## polar orthorhombic (Pca21) Hf0.5Zr0.5O2 with Ge on 6.25% of the cation sites, clamped to the polar phase's (111) plane at -2% biaxial strain, in its own lowest orientation, one quasi-random Hf15Zr15Ge2O64 cell
LDA results
remark: not checked against measurements
min(a_pc, b_pc, c_pc): 4.937 Å
middle pseudocubic lattice parameter: 4.968 Å
longest cell edge in the pseudocubic setting: 5.174 Å